Simulation summary

DFT-PBEsol predicts that Al2PAs (P-6m2, No. 187) has a volume per atom of 16.9 Å³/atom.
DFT-r2SCAN gives Ba3SiS3O2 (Cmm2, No. 35) a volume per atom of 25.6 Å³/atom.
DFT-r2SCAN predicts that ScRuIn (P-62m) has a volume per atom of 18.6 Å³/atom.
DFT-HSE06 gives CdAl4SbAs3Se (Pm, No. 6) a volume per atom of 25.1 Å³/atom.
DFT-PBEsol gives BaPdSi (P213, No. 198) a volume per atom of 24.5 Å³/atom.
DFT-r2SCAN predicts that HfZrRuSi2 (C2/m, No. 12) has a volume per atom of 16.7 Å³/atom.
DFT-r2SCAN predicts that K2CdGeSe4 (I-42m, No. 121) has a volume per atom of 27.8 Å³/atom.
DFT-PBEsol predicts that SrAlGaS4 (I222, No. 23) has a volume per atom of 22.8 Å³/atom.
DFT-PBEsol predicts that WPt2Si3 (Pmc21, No. 26) has a volume per atom of 14.6 Å³/atom.
DFT-r2SCAN predicts that TaMo3Ir8Co4 (Cm) has a volume per atom of 13.6 Å³/atom.
DFT-PBEsol predicts that Hf7ZrC2N2 (C2, No. 5) has a volume per atom of 15.8 Å³/atom.
DFT-PBEsol gives Ni2Pd2Au3In2 (Cm, No. 8) a volume per atom of 15.6 Å³/atom.